Calculated properties

O vacancy near the o-HfO2(100)/a-SiO2 interface, 4.5 Å on the HfO2 (orthorhombic) side of interface 2, site bonded to 3 hafnium atoms | TASK (remark: one site in one model; the same calculation in HSE06 missed its lab check) | ε(+2/+1) − E_VBM (orthorhombic HfO2) 3.10 eV | ε(+1/0) − E_VBM (orthorhombic HfO2) 3.70 eV | ε(0/-2) − E_VBM (orthorhombic HfO2) 4.95 eV